Calculated properties

At the transition-state theory on optB88-vdW//r2SCAN+rVV10 level, MoCl5 adsorbed on a full inhibitor layer of acetic acid (bound by AcOH + OH* → C2H3O2* + H2O; 0.7 per nm²) on methylated amorphous SiO$_2$ with 2.8 × 10¹⁴ Si-CH$_3$/cm² and 1.4 × 10¹⁴ OH/cm² (SiOCH model) (1.45 nm² supercell) (remark: not checked against measurements; one patch of a glass that a learned potential made; the slab may have a lower form; with estimated vibrations) shows a log10 of the rate constant of molecular desorption in s⁻¹ (250 °C) of 11.6 and a log10 of the rate constant of molecular desorption in s⁻¹ (400 °C) of 12.8.